First-principles data

Task: estimate the ωB97M-V//ωB97X-D3(BJ) result for the pre-reaction complex of the gas-phase protolysis RhCl3 + H2O2 → Rh(OOH)Cl2 + HCl (singlet state) (remark: not checked against measurements; a ground state's spin is unsure).
Answer: enthalpy at 298 K relative to the separated reactants -100.4 kJ/mol

Task: estimate the PW6B95-D3(BJ)//ωB97X-D3(BJ) result for the reactant complex of the gas-phase ligand exchange B(CH3)3 + SiH3N(CH3)2 → B(CH3)2(N(CH3)2) + SiH3CH3 (singlet state) (remark: not checked against measurements).
Answer: enthalpy at 298 K relative to the separated reactants -40.0 kJ/mol

Q: What does PBE0-D3(BJ)//ωB97X-D3(BJ) give for an intermediate of the gas-phase protolysis Ru(C2H5)Cp(CO)2 + CH3OH → Ru(CH3O)Cp(CO)2 + C2H6 (singlet, in which the incoming O or N is bound to a CO's carbon) (remark: not checked against measurements)?
A: The enthalpy at 298 K relative to the separated reactants is 41.0 kJ/mol.

Task: estimate the ωB97M-V//ωB97X-D3(BJ) result for the post-reactive complex for WH3(O)F + AlH3 → WH4(O) + AlH2F (ligand exchange, gas phase) (singlet state) (remark: not checked against measurements).
Answer: enthalpy at 298 K relative to the separated reactants -186.7 kJ/mol

Task: estimate the r2SCAN-D4//ωB97X-D3(BJ) result for the product complex of the gas-phase abstraction Ti(N(CH3)2)2Cl2 + OH → Ti(CH3NCH2)(N(CH3)2)Cl2 + H2O (doublet state) (remark: not checked against measurements).
Answer: enthalpy at 298 K relative to the separated reactants -198.0 kJ/mol

Task: estimate the ωB97M-V//ωB97X-D3(BJ) result for the initial complex formed between Ru(CH2CHCH2)2 and CH3OH in the gas phase before the oxidative-addition step that yields RuH(CH2CHCH2)2(CH3O) (singlet state) (remark: not checked against measurements).
Answer: enthalpy at 298 K relative to the separated reactants -67.7 kJ/mol

Task: estimate the PW6B95-D3(BJ)//ωB97X-D3(BJ) result for the reactant complex of the gas-phase abstraction Nb((CH3)3CN)(N(CH3)2)3 + OH → Nb((CH3)3CN)(CH3NCH2)(N(CH3)2)2 + H2O (doublet) (remark: not checked against measurements).
Answer: enthalpy at 298 K relative to the separated reactants -204.9 kJ/mol

Task: estimate the r2SCAN-D4//ωB97X-D3(BJ) result for the product complex of the gas-phase protolysis IrF6 + PH3 → Ir(PH2)F5 + HF (quartet) (remark: not checked against measurements; strong spin-orbit coupling is left out).
Answer: enthalpy at 298 K relative to the separated reactants -80.9 kJ/mol